Computed values

- PbCd5S2Se4 in No. 8, +1.5% uniaxial deformation along [010], cell otherwise fixed: DFT-PBEsol CBM effective mass 0.20 mₑ